TM predicts that CuRuCaSrO6 (No. 146) (remark: doubtful: the cell isn't fully relaxed) has a largest spin moment on one atom of 1.494 μB.
DFT (r2SCAN) predicts that a neutral V_Ge center in SnAg2GeBr6 (No. 146) (supercell of 40 atoms) has a calculated widest gap near the Fermi level of 1.821 eV and a calculated gap between filled and empty levels of 0.806 eV.
DFT (PBEsol) predicts that a Ni_Al center in zinc-blende aluminum antimonide (substitution level 1/27) (remark: doubtful: the moment doesn't fit the electron count, so bands are partly filled on this k-mesh) has a net spin moment of the cell of 1.25 μB and a largest spin moment on one atom of 0.459 μB.
DFT (PBEsol) predicts that the yttrium aluminum indium nitride YAl2InN4 (No. 12) has a volume of 10.8 Å³/atom.